Compound; Space group; System; Functional; avg. 1NN radial relaxation around the defect (+ outward, − inward) [Å]; Largest displacement magnitude among host-lattice atoms [Å]
Ta2YLaO8; C2; neutral Y_Ta (site 1 of 2), supercell of 24 atoms; r2SCAN; 0.270; 0.345
CsO2; I4/mmm; neutral V_Cs, biaxially strained by -2% in the (001) plane, cell of 24 atoms; PBEsol; 0.070; 0.495
Ti2HfCN2; Imm2; neutral C vacancy, 30-atom cell; r2SCAN; 0.100; 0.139
In2GaAl2N5; R3m; neutral Al-on-In antisite (site 1 of 2), 30-atom cell; PBEsol; -0.200; 0.227
NiBaSe2; R-3m; neutral V_Ni, supercell of 32 atoms; PBEsol; 0.161; 0.196
MnMgTe2; P3m1; neutral Mn_Mg (site 3 of 3), supercell of 36 atoms; PBEsol; -0.075; 0.080
PtRh5B6; R32; neutral V_Rh (site 2 of 2), supercell of 24 atoms; PBEsol; 0.038; 0.090
HfTiC2; P4/mmm; neutral Ti-on-Hf antisite, 32-atom cell; r2SCAN; -0.040; 0.041
NbTaO5; Cm; neutral V_O (site 2 of 4), supercell of 28 atoms; PBE; -0.157; 0.264
HfZr2SnS8; C2/m; neutral Zr vacancy, 24-atom cell; PBE; -0.186; 0.864
CuAu-ordered Ga0.5Al0.5N; -; neutral V_N, supercell of 32 atoms; PBEsol; -0.044; 0.101
PtSeTe; P3m1; neutral Pt_Te, supercell of 27 atoms; PBE; -0.197; 0.426